PBE0-D3(BJ)/SMD//B3LYP-D4 predicts that Si-Si bond cleavage in Si(OH)3-SiH(SiH3)2 (a cluster model of silicon) by HF in aqueous solution (3 extra explicit H2O, [etchant] = 1 M, associative pathway) (remark: this method missed its lab check; in ωB97M-V/SMD it lies below a neighboring minimum, so is no barrier from that side) has a Gibbs energy of the third transition state relative to the separated reactants (H transfer, 25 °C) of 33.2 kJ/mol.

DFT (PBEsol) gives monoclinic HfO2, space group P21/c, with Si on 6.25% and Ti on 6.25% of cation sites (0 GPa, Hf28Si2Ti2O64 quasirandom supercell, single configuration) (remark: not checked against measurements; the polar phase is strongly distorted; a more distorted form of the stress-free monoclinic phase is lower) an energy relative to the polar Pca21 phase of -47.5 meV per formula unit.

DD-RSH-CAM predicts that interstitial Au in rhombohedral Bi2Te3 (space group R-3m) has a distance from the Au atom to its nearest neighbour, Te (charge +1) of 2.62 Å and a distance from the Au atom to its nearest neighbour, Bi (charge -1) of 2.71 Å.

r²SCAN-D4//ωB97X-D3(BJ) predicts that a ligand-exchange intermediate for CuI(g) + BCl3(g) → CuCl(g) + BCl2I(g) (singlet spin state, old bonds retained alongside the new) (remark: not checked against measurements) has an enthalpy at 298 K relative to the separated reactants of -29.7 kJ/mol.

ωB97M-V//ωB97X-D3(BJ) gives the reactant complex of the gas-phase addition Ta((CH3)3CN)(N(CH3)2)3 + HCl → Ta((CH3)3CNH)(N(CH3)2)3Cl (singlet) (remark: not checked against measurements) an enthalpy at 298 K relative to the separated reactants of -35.0 kJ/mol.

r²SCAN + harmonic transition-state theory predicts that a near-interface O vacancy in Al2O3/4H-SiC(0001) (0.5 Å into the amorphous Al2O3 from interface 2, the C face, (000-1), of 4H-SiC against Al2O3, total charge +1, reaction: H in the O vacancy → the vacancy + H on a nearby anion) (remark: one path at one site in one model; the products have a lower arrangement; only H's modes are counted; no tunnelling; not checked against measurements) has a kinetic isotope effect on the reverse rate, hydrogen over deuterium (at 125 °C) of 4.4 and a kinetic isotope effect on the reverse rate, hydrogen over deuterium (at 400 °C) of 2.5.

r2SCAN meta-GGA predicts that a molybdenum substitutional on aluminum in AlN (defect charge -1, spin magnetic moment 4 μ_B) has a distance from Mo to N (the nearest N) of 2.07 Å, a distance from Mo to N (the 2nd nearest N) of 2.11 Å and a distance from Mo to N (the 3rd to 4th nearest N) of 2.18 Å.

r2SCAN meta-GGA predicts that a hydrogen interstitial next to a scandium substitutional on hafnium in HfO4Zr (space group Pc) (ferroelectric orthorhombic phase with alternating (001) planes of Hf and Zr, q = 0) has a Bader charge of O (one atom 1.2 Å from the defect's centre) of -1.35 e, a Bader charge of O (one atom 1.8 Å from the defect's centre) of -1.33 e, a Bader charge of O (one atom 2.0 Å from the defect's centre) of -1.32 e, a Bader charge of O (mean over 2 atoms 2.8 Å from the defect's centre) of -1.33 e, a Bader charge of O (one atom 2.9 Å from the defect's centre) of -1.34 e and a Bader charge of O (one atom 3.0 Å from the defect's centre) of -1.35 e.

HSE06 hybrid DFT predicts that an yttrium monovacancy next to a germanium substitutional on yttrium in cubic O3Y2 (space group Ia-3) (charge -1, spin 1/2, on the Y site with 6 O at a mean 2.28 Å and the Y site with 6 O at a mean 2.28 Å, about C1 symmetry, nucleus: O with 1 Ge at 1.81 Å and 3 Y at 2.49 to 2.67 Å, 2.68 Å from the atom with the most spin) (remark: this charge is never the stable one) has an isotropic ¹⁷O hyperfine coupling a of -11.2 MHz, an axial ¹⁷O hyperfine coupling b (A∥ = a + 2b) of -10.6 MHz, a quadrupole coupling eQVzz/h of ¹⁷O of -6.51 MHz, a field-gradient asymmetry η of 0.11, a net spin on the atom (in its Voronoi cell) of 0.058 electrons and a net s spin on the atom (in its PAW sphere) of 0.002 electrons.

r2SCAN meta-GGA predicts that Sc on Hf's site next to Y on Hf's site in monoclinic HfO2 (space group P21/c) (charge 0) has a Bader charge of O (one atom 1.4 Å from the defect's centre) of -1.37 e, a Bader charge of O (one atom 1.5 Å from the defect's centre) of -1.36 e, a Bader charge of O (one atom 2.3 Å from the defect's centre) of -0.71 e, a Bader charge of O (one atom 2.8 Å from the defect's centre) of -0.74 e, a Bader charge of O (one atom 2.9 Å from the defect's centre) of -1.36 e and a Bader charge of O (mean over 3 atoms 3.0 Å from the defect's centre) of -1.34 e.

r2SCAN meta-GGA predicts that manganese substituted on a Ti site at the CSL interface between C54-type TiSi2(001) and Si-terminated 3C-SiC(111) (0.59 nm² per solute atom, 3:7 coincidence of surface unit cells, 10.7° in-plane rotation, strain in SiC of 1.6% and 1%, a-axis shortest and c-axis longest) (remark: not checked against measurements; an idealized interface, with no sites tried inside the SiC) has a segregation energy from a substitutional site in bulk TiSi2 (negative if bound) (most stable site) of -0.76 eV.

HSE06 on r²SCAN+rVV10 geometries gives Ho-doped polar orthorhombic Hf0.5Zr0.5O2 (Pca2₁) with Ho on 6.25% of cation sites and charge-compensating vacancies on 1.56% of O sites (unstressed, one Hf15Zr15Ho2O63 SQS, uniform polarization inversion, SA-type oxygen displacement across the cation planes, Pbcm structure on the path) (remark: 4f levels left out) a calculated band gap (at the transition state) of 4.84 eV.

RPBE gives Ru substituting for Si at the coincidence interface of Si-terminated CoSi2(111) with β-Si3N4(0001) (one solute atom per 0.49 nm², matched at 4:1 surface cells, rotated by 0°, Si3N4 strained by -1.2% and -1.2%) (remark: not checked against measurements; an idealized interface, with no sites tried inside the Si3N4; depends on the coverage, as the cell is narrow) a segregation energy from a substitutional site in bulk CoSi2 (negative if bound) (most stable site) of -0.37 eV.

r²SCAN ΔSCF predicts that a silicon monovacancy next to a phosphorus substitutional on carbon in 4H-CSi (space group P63mc) (4H polytype, charge -3, on the Si site with 4 C at 1.88 to 1.89 Å and the C site with 4 Si at 1.89 Å, atom: C with 3 Si at 1.78 Å, 2.1 Å from the defect) (remark: such values missed their lab check) has a core-level C 1s binding-energy shift (relative to the same site in the perfect crystal) of -2.96 eV, a core-level C 1s binding-energy shift (relative to the mean over C's sites in the perfect crystal) of -2.99 eV, an initial-state part of the C 1s shift (relative to the same site in the perfect crystal) of -2.73 eV and a final-state (screening) part of the C 1s shift (relative to the same site in the perfect crystal) of -0.23 eV.

r2SCAN meta-GGA predicts that the 12 non-hydroxyl O atoms (those within 4 Å of the defect) at interstitial H (charge +1; as a hydroxyl; nearest metals Ga at 2.5 Å, In at 2.6 Å, Ga at 2.6 Å, Ga at 2.7 Å and In at 2.8 Å) in amorphous oxide of In and Ga in the atomic ratio 1:1 (remark: not checked against measurements; a learned potential made the glass; includes a lasting rearrangement of the glass; without the cell's charged background, about 0.2 eV higher per unit of positive charge) has a mean initial-state O 1s binding-energy shift (relative to the same atoms without the defect) of 0.16 eV.

HSE06 (partly with r²SCAN force constants) + T-matrix and Boltzmann transport predicts that a ruthenium substitutional on gallium in GaP (charge +1, defect conc. 1E20 cm-3, w/o free-carrier scattering) (remark: the same calculation in r2SCAN missed its lab check on dopants that give free carriers; the defect's scattering is probably a little low; from a small supercell, whose images affect the defect strongly) has a mean phonon-defect scattering rate from the force-constant change alone (0.5 THz) of 0.00085 ns⁻¹, a mean phonon-defect scattering rate from the force-constant change alone (1 THz) of 0.015 ns⁻¹, a mean phonon-defect scattering rate from the force-constant change alone (1.5 THz) of 0.15 ns⁻¹, a mean phonon-defect scattering rate from the force-constant change alone (2 THz) of 1.2 ns⁻¹ and a mean phonon-defect scattering rate from the force-constant change alone (3 THz) of 16 ns⁻¹.